With PBEsol ΔSCF on r2SCAN+rVV10 geometries, we obtain for a surface Ru atom (bonded to H and 9 Ru, and to C of the adsorbate; level with the adsorbate-free surface's top heavy atom) beside reacted tricarbonyl(2,3-dimethylbutadiene)ruthenium (split into C8H10O2Ru (on Ru) and CO (on Ru)) on bare Ru(0001) surface (surface coverage 0.99 nm⁻²) (remark: its lab check passed, but had no case like this; other products may be lower) an EB(Ru 3d5/2) (EF = 0, calibrated to one experimental line) of 279.79 eV and a binding energy offset of the ruthenium 3d5/2 photoemission peak from the substrate's own peak of -0.20 eV.